DFT results

Compound  Space group  Functional  Minimum optical phonon frequency ω$_{min}$ at the Γ point (imaginary modes negative) [cm-1]
KYPt$_2$As$_2$  Pmm2  PET-MAD-S 1.6 (machine-learned potential)  43.48